Simulation summary

SrZn₃Cu₂ in P6/mmm by PET-OMAD-S (machine-learned potential) -> ΔEf -0.17 eV atom⁻¹
Mg2CdZnS4 in Pm by DFT (r2SCAN) (remark: doubtful: it includes the strain energy of another functional's geometry) -> ΔEf -1.26 eV atom⁻¹
FeCoNiPt in Imm2 by DFT (PBEsol) -> ΔEf -0.07 eV atom⁻¹
Ti₂HfCN₂ in P3̄m1 by WC (remark: doubtful: it includes the strain energy of another functional's geometry) -> ΔEf -1.77 eV atom⁻¹
CdSnIBr3 in Cm by PET-OMat-S (machine-learned potential) (remark: doubtful: it includes the strain energy of another functional's geometry) -> ΔEf -0.88 eV atom⁻¹
HfGe₂SiO₈ in Pmmm by MACE-MPA-0 (machine-learned potential) -> ΔEf -2.39 eV atom⁻¹
Janus PtSSe in P3m1 by DFT-LDA (remark: doubtful: it includes the strain energy of another functional's geometry) -> ΔEf -0.47 eV atom⁻¹
Ge₄TeS₃ in R3m by MACE-MPA-0 (machine-learned potential) -> ΔEf -0.16 eV atom⁻¹
LiGaTaS₄ in Imma by DFT (PBE) (remark: doubtful: it includes the strain energy of another functional's geometry) -> ΔEf -0.89 eV atom⁻¹
Ti4Cu2O in F-43m by DFT (PBEsol) -> ΔEf -0.82 eV atom⁻¹
Pd2SiGe in Pmc21 by DFT (PBE) (remark: doubtful: it includes the strain energy of another functional's geometry) -> ΔEf -0.47 eV atom⁻¹
Si₃Ge₃N₈ in C2 by DFT-LDA -> ΔEf -0.92 eV atom⁻¹
Ti₂Sn₂S₄TeSe₃, 2D slab by MACE-MPA-0 (machine-learned potential) -> ΔEf -0.70 eV atom⁻¹
ferroelectric lithium metaniobate by DFT (PBE) -> ΔEf -2.62 eV atom⁻¹; vs experiment: formation enthalpy = -1365.2 kJ/mol (hexagonal, 298 K)
HfPdBi in I4mm by DFT (PBE) -> ΔEf -0.33 eV atom⁻¹
PbSi₃Ge₄ in P4̄3m by AM05 -> ΔEf 0.15 eV atom⁻¹
SnGeCSi₅ in Amm2 by PET-OMat-S (machine-learned potential) -> ΔEf 0.40 eV atom⁻¹
Zn₃STe₂ in P3m1 by DFT (PBEsol) -> ΔEf -0.47 eV atom⁻¹
Sc₄FeCo₃Rh₄ in P2/m by DFT-LDA (remark: doubtful: it includes the strain energy of another functional's geometry) -> ΔEf -0.53 eV atom⁻¹
Hf₂ZrC₂N in C2/m by LAK (remark: doubtful: it includes the strain energy of another functional's geometry) -> ΔEf -1.38 eV atom⁻¹
MnPdSi in P6̄2m by MACE-MPA-0 (machine-learned potential) -> ΔEf -0.45 eV atom⁻¹
ZrSiN2O in Cc by DFT-LDA (remark: doubtful: it includes the strain energy of another functional's geometry) -> ΔEf -2.09 eV atom⁻¹
Na5Li3F8 in I4/mmm by DFT (PBEsol) -> ΔEf -2.77 eV atom⁻¹
BeTiCTe in R3m by DFT (PBEsol) -> ΔEf 0.27 eV atom⁻¹
TiMoSi₂ in P6̄m2 by PET-OMat-S (machine-learned potential) -> ΔEf -0.37 eV atom⁻¹
AlB₅N₆ in P6̄2m by vdW-DF-C09 (remark: doubtful: it includes the strain energy of another functional's geometry) -> ΔEf -1.35 eV atom⁻¹
LiTaO3 in C2/m by DFT (r2SCAN) (remark: doubtful: it includes the strain energy of another functional's geometry) -> ΔEf -2.86 eV atom⁻¹; vs experiment: LiTaO3 (hexagonal, R3c): formation enthalpy = -1419.2 kJ/mol, or -2.9418 eV/atom (298 K)
Ge₃Si₇ in Imm2 by DFT-LDA -> ΔEf 0.01 eV atom⁻¹
Li₄AgCuBi₂ in R3m by DFT (PBEsol) -> ΔEf -0.34 eV atom⁻¹
ScVAs₂Br₂ in Pm, 2D slab, 1L nanosheet by PET-OMat-S (machine-learned potential) (remark: doubtful: it includes the strain energy of another functional's geometry) -> ΔEf -0.72 eV atom⁻¹
Na6Mn2C2AsPO14 in Pm by DFT (PBE) (remark: doubtful: it includes the strain energy of another functional's geometry) -> ΔEf -1.76 eV atom⁻¹
Y₄AsPS₃ in P6̄m2 by PET-OMat-S (machine-learned potential) -> ΔEf -1.59 eV atom⁻¹